DFT results

DFT-PBEsol gives a KC(100) slab (Immm) (9.3 Å thick) a surface energy per unit area of 0.30 J/m².

DFT-PBEsol predicts that a Ta$_{2}$NbGe$_{3}$Si$_{3}$(001) slab (C2) (20.0 Å thick) has a surface energy per unit area of 2.30 J/m².

DFT-PBEsol predicts that a B$_{2}$CS(11-20) slab (R3m) (8.7 Å thick) has a surface energy per unit area of 1.25 J/m².

DFT-PBE gives a K$_{5}$Ca$_{2}$Bi$_{3}$(100) slab (I4/mmm) (8.5 Å thick) a surface energy per unit area of 0.32 J/m².

DFT-PBEsol gives an ordered Sn$_{0.5}$Ge$_{0.5}$O$_{2}$(010) slab (Cmmm) (16.4 Å thick) a surface energy per unit area of 1.16 J/m².

MACE-MPA-0 (machine-learned potential) gives an ordered Mg$_{0.75}$Cd$_{0.25}$(111) slab (Pm-3m) (10.2 Å thick) a surface energy per unit area of 0.53 J/m².

BLYP predicts that a hexagonal nickel selenide(10-10) slab (P6$_{3}$/mmc) (15.8 Å thick) has a surface energy per unit area of 0.34 J/m².

DFT-PBE gives a TiMoN$_{2}$(11-20) slab (P-6m2) (7.1 Å thick) (remark: doubtful: it includes the strain energy of another functional's geometry) a surface energy per unit area of 2.58 J/m².

DFT-PBE predicts that the (110) surface of HfTiSi2 (P21/m) (15.1 Å film) has a surface energy per unit area of 2.08 J/m².

DFT-PBEsol gives a niobium arsenide(100) slab (I4$_{1}$md) (8.6 Å thick) a surface energy per unit area of 2.59 J/m².

DFT-PBEsol predicts that a Sc$_{2}$InN$_{3}$(001) slab (Immm) (9.6 Å thick) has a surface energy per unit area of 2.70 J/m².

DFT-PBEsol predicts that a Cs$_{2}$GeI$_{6}$(111) slab (Fm-3m) (13.1 Å thick) has a surface energy per unit area of 0.07 J/m².

PBE+rVV10L predicts that an alpha-gallium(010) slab (3.9 Å thick) (remark: doubtful: it includes the strain energy of another functional's geometry) has a surface energy per unit area of 0.72 J/m². In experiments on Ga (Cmce), the mean surface energy is 0.77 J/m² (293 K).

DFT (r2SCAN) gives a PdNiSi$_{2}$(010) slab (Pmc2$_{1}$) (17.8 Å thick) a surface energy per unit area of 1.90 J/m².

PET-OMAD-S (machine-learned potential) gives an A-type lutetium oxide(0001) slab (P-3m1) (5.7 Å thick) a surface energy per unit area of 0.37 J/m².

DFT-PBE gives a NbW$_{2}$(100) slab (Fmmm) (4.8 Å thick) a surface energy per unit area of 3.42 J/m².

PET-MAD-S 1.6 (machine-learned potential) predicts that a ScGa$_{3}$C$_{3}$(11-20) slab (P-6m2) (8.6 Å thick) has a surface energy per unit area of 0.02 J/m².

PET-OMat-S (machine-learned potential) predicts that a Sn$_{2}$SiC(11-20) slab (R3m) (3.8 Å thick) has a surface energy per unit area of 0.46 J/m².

DFT-PBEsol gives a Pt$_{5}$NiSi$_{3}$(010) slab (Amm2) (16.9 Å thick) a surface energy per unit area of 1.75 J/m².

DFT-PBEsol predicts that a VAu$_{4}$(110) slab (I4/m) (4.5 Å thick) has a surface energy per unit area of 1.33 J/m².

PBE+D3 predicts that a Rb$_{2}$Se$_{3}$(110) slab (Cmc2$_{1}$) (18.7 Å thick) (remark: doubtful: it includes the strain energy of another functional's geometry) has a surface energy per unit area of 0.36 J/m².

DFT-PBE gives an ordered Cd$_{0.5}$Zn$_{0.5}$O(11-20) slab (P3m1) (3.4 Å thick) a surface energy per unit area of 0.56 J/m².

DFT-PBEsol predicts that the (001) surface of Ni3Al4 (C2/m) (9.1 Å film) has a surface energy per unit area of 1.63 J/m².

DFT-PBEsol gives a Ru$_{2}$FePb(110) slab (Fm-3m) (4.4 Å thick) a surface energy per unit area of 1.37 J/m².